Simulation summary

DFT-PBEsol run on α-cristobalite SiO2(101) slab bearing 4.9 single silanols (≡Si-OH) per square nanometer of surface, band of the Si-H stretch of SiH3 bonded to O (the higher in wavenumber of 2 such; 2 modes per cell) at the reacting site before the step O-SiH3* + H2O → O-SiH2(OH)* + H2 (earlier: SiH3(NiPr2) binds at O-H and loses NiPr2 as HNiPr2), 1.6 nm² supercell (remark: not checked against measurements) finished: infrared intensity per cell for polarization perpendicular to the surface = 37 km/mol
r2SCAN ΔSCF on r2SCAN+rVV10 geometries run on Al2O3 (amorphous, 7.2 surface OH per nm²), N atom (bonded to 2 H and C, and to Al of the surface) of intact adsorbed aniline, at a coverage of 0.90/nm² (remark: one small patch, and a learned potential made the glass; the surface is metastable, as it has a lower form) finished: N 1s BE (vs. E_vac of the adsorbate-free surface, one-point calibration to experiment) = 406.16 eV
harmonic transition-state theory on rev-vdW-DF2 run on the reaction Ir(cod)(Cp)* → Ir(cyclo[CCHCHCHCH])(cod)* + H* on Ir(111), cod: 1,5-cyclooctadiene (remark: this method missed its lab check on barriers; the barrier may be too low, as DFT didn't follow the whole path) finished: log10 of the rate constant of the forward reaction in s⁻¹ at 200 °C = 12.9, log10 of the rate constant of the forward reaction in s⁻¹ at 300 °C = 12.8, log10 of the rate constant of the forward reaction in s⁻¹ at 400 °C = 12.8, log10 of the backward rate constant in site⁻¹ s⁻¹ at 300 °C and unit coverages = -11.5, log10 γ at 300 °C, γ = reaction probability per gas-surface collision = 0.0
HISS run on V_O in amorphous In-Ga-Zn-O (In:Ga:Zn = 5:1:6 at. ratio), 162-atom cell, configuration 4 (remark: a learned potential made the glass; not checked against measurements; corrected for the glass's own relaxation) finished: EC − ε(+2/0) with each charge state at its lowest-energy site = -0.04 eV
HISS run on diamond cubic silicon (space group Fd-3m, cubic), vacancy–O complex (V_Si–O_i), N↑ − N↓ equivalent to 1 μB at q = +1 and 0 μB at q = 0 finished: mass-weighted atomic displacement between the relaxed +1 and 0 charge states = 5.41 amu^½ Å, maximum ionic displacement between the +1 and 0 charge states = 0.68 Å
LAK ΔSCF on r2SCAN geometries run on a-InGaZnO4 cooled at a rate of 270 × 10¹² K/s, O atom (neighbours Ga at 1.99 Å (which has 5 O), In at 2.06 Å (4 O), In at 2.07 Å (5 O); 3.16 Å from the defect) at an O vacancy (charge 0; the missing O was bonded to 2 In, 1 Ga and 1 Zn; nearest metals Zn at 1.8 Å, In at 1.9 Å, In at 2.7 Å, Ga at 3.3 Å and Ga at 3.5 Å) (remark: not checked against measurements; a learned potential made the glass; includes a lasting rearrangement of the glass) finished: O 1s binding energy relative to the average for oxygen in the defect-free film = -0.08 eV
DD-PBE0 on r2SCAN geometries run on interstitial Cu in OSG (SiCOH) (a quarter of bridging linkages CH2), mean over the most stable site of each cell (remark: not checked against measurements; the glass is a bond-switching model; an electronic state is unsure; this method may prefer other sites) finished: (2+/+) level relative to the valence band maximum = 1.23 eV
transition-state theory on r2SCAN+rVV10 run on clean Ru(0001) surface, reaction Ru(tmm)(CO)3 → Ru(tmm)(CO)2* + CO* (Ru(tmm)(CO)3 = tricarbonyl(trimethylenemethane)ruthenium) at a full inhibitor layer of pentanenitrile (bound by BuCN → C5H8N* + ½ H2; 2.5 per nm²), cell footprint 1.57 nm², gas pressure set to 10 Pa (remark: not checked against measurements; from a constrained structure, not a true saddle; the inhibitors move aside, over an unknown barrier; the product can fall back, so it assumes a further step that takes 1 s; the top may be a constrained point on the way into the layer; with estimated vibrations) finished: log10 of net reaction events per site per second at 150 °C, disregarding competing reactions = -2.3, log10 of net reaction events per site per second at 250 °C, disregarding competing reactions = -3.9, log10 of net reaction events per site per second at 350 °C, disregarding competing reactions = -5.5
CCSD(T)//PBE0-D3(BJ) run on gas-phase reaction TaBr5 + HF → TaFBr4 + HBr (remark: not checked against measurements; the reactants first form a complex; the barrier from the reactants' complex may be much higher) finished: ΔH‡ (298 K), one step, relative to separated reactants = 4.6 kJ/mol
B3LYP-D4/C-PCM run on the first transition state in the aqueous oxidation of the Si-Si bond of Si(OSiH3)(SiH3)(OH)-SiH3 (a cluster model of silicon with oxygen) by H2O2, 3 further explicit waters, etchant at 1 mol/L, multistep oxidation; at this point: Si-O forms and 3 H transfers finished: Si–Si distance to the leaving group = 2.367 Å, modulus of the imaginary frequency ωi = 623 1/cm, d(Si–O) of the forming bond = 1.891 Å, angle between the forming bond and the leaving-group bond = 85 °
scalar-relativistic CCSD(T) run on Nb + Ba system (two neutral atoms in free space), lowest electronic state found, head-on collision, vs. center-of-mass energy (remark: not checked against measurements) finished: classical turning point at 3000 eV = 0.511 Å
r2SCAN-D4//ωB97X-D3(BJ) run on gas-phase dissociative ionization e⁻ + Ni(OMe)2 → Ni(OMe) + OCH3⁺ (rearranged) + 2 e⁻ (remark: not checked against measurements) finished: thermochemical threshold Eth(0 K) = 11.23 eV
B3LYP-D4/C-PCM with no outer waters run on [As(C4H4O6)(OH)](aq), trigonal pyramidal, singlet, ligand bound by 1 alcohol O and 1 carboxyl O, protonated at alcohol O and carboxyl O; ligand, in any protonation state: L-tartrate finished: max. harmonic vib. freq. = 3782 1/cm
DFT-r2SCAN run on Ti2CN (space group I4_1/amd, tetragonal), interstitial W (W_i) diffusion, ordered alloy finished: Bader charge on W at the saddle point = 1.20 e, magnetic moment of W at the transition state = 0.0 Bohr magnetons, transition-state relaxation volume = 28.2 Å³, minimum W-N distance at the transition state = 1.90 Å, minimum W-C distance at the transition state = 2.17 Å, minimum W-Ti distance at the transition state = 2.25 Å
PBE0-D3(BJ) on r2SCAN+rVV10 geometries run on hydrogenated amorphous silicon nitride (a-SiN:H, 20 at.% H, Si44N62H26 supercell), reaction Si-N + CH3OH → Si-OCH3 + H-N of one molecule with one Si-N bond, single typical site: bond length 1.76 Å, Si under attack with 4 N neighbors, departing N with 3 Si neighbors and angles to the bond of 120° and 122° (remark: the glass is a bond-switching model; the attacked bond doesn't fully break) finished: calculated Γ-point band gap of the product supercell = 5.94 eV
RPBE on rescaled rev-vdW-DF2 geometries run on (112) slab of tetragonal WSi2 with one Ru atom substituted at the W site 3.1 Å below its Si-terminated surface (remark: the same calculation in rev-vdW-DF2 missed its lab check on pure metals) finished: Ru-for-W substitution energy vs. solid ruthenium and tungsten = -0.55 eV, energy change on moving the impurity to this site from an equivalent site 5.1 Å below the surface = -0.17 eV